{"compound": "an O vacancy holding one H in amorphous In-Zn oxide (In:Zn = 1:3)", "method": "HSE06 (relaxed in HSE06)", "remark": "a learned potential made the glass; not checked against measurements; only 10 of 21 sites gave a value; in r2SCAN it would probably ionise first at some sites", "standard deviation over sites of the lowest single-hop barrier (charge +1, H moves among the metals) [eV]": 0.57}
{"compound": "H interstitial in amorphous In-Ga-O (In:Ga = 1:5)", "method": "HSE06", "remark": "a learned potential made the glass; not checked against measurements", "standard deviation over sites of the lowest single-hop barrier (charge +1, the proton moves to another O) [eV]": 0.36}
{"compound": "oxygen vacancy in amorphous InGaZnO4 (cooling rate 270 K/ps)", "method": "HISS", "remark": "a learned potential made the glass; not checked against measurements", "standard deviation over sites of the lowest single-hop barrier (charge +2, the vacancy moves) [eV]": 0.35}
{"compound": "H interstitial in amorphous Ga-Zn-O (Ga:Zn = 1:2)", "method": "DD-PBE0", "remark": "a learned potential made the glass; not checked against measurements; in r2SCAN it would probably ionise first at some sites; a larger cell would probably lower r2SCAN's barrier at some sites", "standard deviation over sites of the lowest single-hop barrier (charge -1, from H on metal to a hydroxyl) [eV]": 0.38}